{"formula": "Ru(0001) with O adatoms occupying 25% of the hcp hollow sites in a (2×2) array", "case": "reaction Ru(EtCp)2 → Ru(EtCp)* + EtCp* (Ru(EtCp)2 = bis(ethylcyclopentadienyl)ruthenium), 1.01 nm² cell, gas at 10 Pa", "xc": "transition-state theory on optB88-vdW//r2SCAN+rVV10", "remark": "r2SCAN+rVV10 missed its lab check on sticking probabilities; a structure isn't fully relaxed; crowded by its periodic images; the saddle may be that of another motion; with estimated vibrations", "log10(k/s⁻¹) from the adsorbed state at 250 °C": -2.9}
{"formula": "amorphous SiO₂ surface with an OH density of 4.1 nm⁻²", "case": "reaction O-[C3H9Si]* + InMe3 → O-InMe2* + [C3H9Si]Me (InMe3 = trimethylindium) at a full inhibitor layer of (dimethylamino)trimethylsilane (bound by SiMe3(NMe2) + H* → SiC3H9* + C2H7N; 2.8 per nm²), less one molecule per cell,, 1.45 nm² cell, gas at 10 Pa", "xc": "transition-state theory on HSE06-D3(BJ)//r2SCAN+rVV10", "remark": "not checked against measurements; one patch of a glass that a learned potential made; the slab has a lower form; with estimated vibrations", "log10(k/s⁻¹) from the adsorbed state at 250 °C": -9.6}
{"formula": "a-Si₃N₄ with an areal density of 4.3 per nm² for NH₂ and 4.3 per nm² for NH", "case": "reaction HCOOH → O2CH* + H* (by O-H scission, opening one of the surface's Si-N bonds), 1.16 nm² cell, gas at 10 Pa", "xc": "transition-state theory on ωB97M-V//r2SCAN+rVV10", "remark": "r2SCAN+rVV10 missed its lab check on sticking probabilities; its edge-sharing tetrahedra may be unusually reactive; one patch of a glass that a learned potential made; the saddle may be that of another motion; the slab has a lower form; with estimated vibrations", "log10(k/s⁻¹) from the adsorbed state at 250 °C": 9.5}
{"formula": "amorphous Al₂O₃ surface with an OH density of 7.2 nm⁻²", "case": "reaction O-[C3H9Si]* + MoO2Cl2 → O-MoOCl2(O[C3H9Si])* at a full inhibitor layer of (dimethylamino)trimethylsilane (bound by SiMe3(NMe2) + H* → SiC3H9* + C2H7N; 2.7 per nm²), less one molecule per cell,, 1.11 nm² cell, gas at 10 Pa", "xc": "transition-state theory on HSE06-D3(BJ)//r2SCAN+rVV10", "remark": "not checked against measurements; from a constrained structure, not a true saddle; one patch of a glass that a learned potential made; the slab has a lower form; with estimated vibrations", "log10(k/s⁻¹) from the adsorbed state at 400 °C": -0.1}
{"formula": "amorphous HfO₂ surface with an OH density of 6.7 nm⁻²", "case": "reaction O-[C4H12NSi]* + Ru(EtCp)2 → O-Ru(EtCp)* + [C4H12NSi]EtCp (Ru(EtCp)2 = bis(ethylcyclopentadienyl)ruthenium) at a full inhibitor layer of bis(dimethylamino)dimethylsilane (bound by SiMe2(NMe2)2 + H* → SiC4H12N* + C2H7N; 1.7 per nm²), 1.19 nm² cell, gas at 10 Pa", "xc": "transition-state theory on optB88-vdW//r2SCAN+rVV10", "remark": "not checked against measurements; from a constrained structure, not a true saddle; one patch of a glass that a learned potential made; with estimated vibrations", "log10(k/s⁻¹) from the adsorbed state at 250 °C": -36.6}
{"formula": "W (110), bare", "case": "reaction MoO2(acac)2 → MoO2(acac)* + acac* (MoO2(acac)2 = bis(acetylacetonato)dioxomolybdenum), 1.48 nm² cell, gas at 10 Pa", "xc": "transition-state theory on optB88-vdW//r2SCAN+rVV10", "remark": "r2SCAN+rVV10 missed its lab check on sticking probabilities; a higher saddle may lie on the way; other bonds change too; the adsorbed molecule has a nearly broken bond; with estimated vibrations", "log10(k/s⁻¹) from the adsorbed state at 250 °C": 8.6}
{"formula": "bare TiN(100)", "case": "reaction SiMe3(NHSiMe3) → hmds* + H* (by N-H scission, with the H going to the surface's N; SiMe3(NHSiMe3) = hexamethyldisilazane), 1.16 nm² cell, gas at 10 Pa", "xc": "transition-state theory on optB88-vdW//r2SCAN+rVV10", "remark": "r2SCAN+rVV10 missed its lab check on sticking probabilities; with estimated vibrations", "log10(k/s⁻¹) from the adsorbed state at 250 °C": 2.9}